Calculated properties

- Na3LiB4C4 [P-6m2]: PET-OMAD-S (machine-learned potential) elastic stiffness coefficient c44 23.40 GPa, highest Γ-point phonon frequency of the simulation cell 964.7 1/cm, Hill-averaged Poisson ratio 0.264
- V2Pt3 [I4/mmm], Pd at the Pt position (next to 8 Pt and 4 V), 1/15 substitution: PET-OMat-S (machine-learned potential) substitutional energy 0.36 eV